Relaxed structures from a DFT study of Si at the Σ5 (001) twist grain boundary in bcc W

They can include metastable forms and reference structures, such as a clean host or a free molecule. Learned potentials proposed many of the starting structures, and made any amorphous part.

A bicrystal and its third vector (SiW163), relaxed in r2SCAN:
164
Lattice="10.0212 0 -0.0103 0 10.0212 0.0054 -1.0433 -0.9836 26.5233" pbc="T T T"
W 3.927 2.605 0.391
W 0.104 4.39 0.424
W 8.937 7.62 0.392
W 5.12 9.397 0.421
W 9.522 1.005 0.874
W 6.599 2.079 0.87
W 7.433 4.946 0.87
W 4.512 6.016 0.88
W 1.587 7.089 0.879
W 2.424 9.956 0.877
W 7.505 -0.049 2.284
W 1.517 2.058 2.295
W 2.496 4.963 2.298
W 6.526 7.07 2.294
W 4.51 1.002 2.437
W 8.547 3.018 2.367
W 5.486 4.003 2.368
W 9.519 6.015 2.439
W 3.536 8.028 2.372
W 0.474 9.013 2.378
W 2.486 0.005 3.947
W 9.521 1.007 3.937
W 6.532 2.002 3.945
W 3.504 3.008 3.894
W 0.507 4.014 3.897
W 7.496 5.016 3.948
W 4.511 6.018 3.943
W 8.516 8.018 3.897
W 5.517 9.023 3.893
W 1.521 7.012 3.957
W 7.52 -0.005 5.494
W 4.507 1.005 5.533
W 1.5 2.013 5.514
W 8.519 3.009 5.508
W 5.509 4.014 5.511
W 2.509 5.006 5.509
W 9.519 6.015 5.54
W 6.511 7.023 5.516
W 3.508 8.018 5.513
W 0.497 9.021 5.522
W 2.499 0.007 7.1
W 9.522 1.001 7.086
W 6.514 2.009 7.084
W 3.507 3.007 7.08
W 0.501 4.012 7.073
W 7.512 5.021 7.105
W 4.513 6.016 7.094
W 1.499 7.018 7.105
W 8.519 8.011 7.094
W 5.514 9.02 7.067
W 7.534 -0.002 8.648
W 4.499 1.002 8.695
W 1.498 2.007 8.701
W 8.498 3.015 8.654
W 5.507 4.009 8.663
W 2.528 5.009 8.669
W 9.517 6.011 8.72
W 6.519 7.016 8.716
W 3.489 8.019 8.658
W 0.493 9.018 8.667
W 9.556 1.013 10.235
W 6.485 1.989 10.21
W 0.495 4.007 10.175
W 4.545 6.033 10.244
W 5.499 9.04 10.164
W 2.515 0.059 10.298
W 3.487 2.951 10.271
W 7.53 5.041 10.32
W 1.479 7.001 10.256
W 8.506 7.967 10.311
W 7.591 0.062 11.722
W 5.483 3.964 11.718
W 3.418 7.968 11.739
W 0.517 9.034 11.736
W 8.409 2.891 11.751
W 2.619 5.046 11.751
W 1.1 2.469 12.237
W -0.163 5.654 12.158
W 4.947 0.648 12.258
W 6.061 7.51 12.267
Si 3.543 2.846 13.097
W 2.452 0.383 13.164
W 7.379 5.303 13.205
W 8.575 7.739 13.213
W 4.592 5.516 13.735
W -0.302 0.478 13.862
W 1.279 7.573 13.861
W 6.079 2.638 13.987
W 6.845 -0.44 14.154
W 9.086 3.506 14.154
W 1.831 4.543 14.159
W 4.104 8.531 14.164
W -0.148 5.641 15.525
W 6.064 7.427 15.524
W 1.933 -0.498 15.642
W 4.891 0.606 15.582
W 1.004 2.437 15.575
W 3.955 3.558 15.63
W 7.955 1.537 15.655
W 6.924 4.511 15.672
W 2.95 6.541 15.681
W 9.001 8.598 15.669
W 6.929 -0.474 17.192
W -0.057 0.537 17.197
W 2.946 1.535 17.18
W 5.945 2.53 17.196
W 8.984 3.54 17.195
W 1.916 4.531 17.195
W 4.939 5.54 17.173
W 7.964 6.547 17.196
W 0.951 7.54 17.188
W 3.974 8.553 17.201
W 1.95 -0.476 18.779
W 4.943 0.53 18.77
W 7.953 1.535 18.775
W 0.942 2.531 18.779
W 3.943 3.537 18.773
W 6.957 4.537 18.782
W -0.063 5.542 18.765
W 2.946 6.542 18.784
W 5.957 7.541 18.767
W 8.962 8.55 18.78
W 6.951 -0.47 20.337
W -0.059 0.527 20.35
W 5.952 2.534 20.34
W 1.939 4.542 20.349
W 4.951 5.537 20.336
W 0.944 7.543 20.339
W 2.944 1.535 20.355
W 8.965 3.538 20.358
W 7.953 6.546 20.357
W 3.955 8.545 20.365
W 1.975 -0.468 21.933
W 4.922 0.523 21.93
W 7.956 1.544 21.928
W 0.94 2.534 21.94
W 3.946 3.525 21.931
W 6.986 4.544 21.934
W -0.09 5.536 21.935
W 2.944 6.553 21.936
W 5.949 7.541 21.929
W 8.957 8.537 21.932
W 6.985 -0.423 23.448
W 5.952 2.535 23.44
W 0.941 7.545 23.441
W -0.092 0.48 23.46
W 1.973 4.589 23.462
W 4.917 5.492 23.452
W 2.843 1.64 23.594
W 9.058 3.431 23.594
W 7.852 6.651 23.595
W 4.05 8.439 23.602
W 2.089 -0.51 24.972
W 4.805 0.569 24.968
W 7.098 4.504 24.973
W -0.207 5.582 24.977
W 7.675 1.488 25.25
W 4.235 3.584 25.26
W 2.654 6.499 25.264
W -0.767 8.594 25.28
W 0.373 1.315 25.914
W 1.511 3.763 25.916
W 5.382 6.324 25.908
W 6.523 8.775 25.908
